First-principles data

crystal  space group  functional  remark  energy of mixing from Sr3CaO4 and Sr3CaS4 in the Pm-3m structure [meV/atom]
Sr3CaS3O  P4/mmm  DFT-HSE06  doubtful: the cell and its end members may not have kept one structure  176.0
Sr3CaSO3  Pm-3m  DFT-HSE06  doubtful: the cell and its end members may not have kept one structure  279.3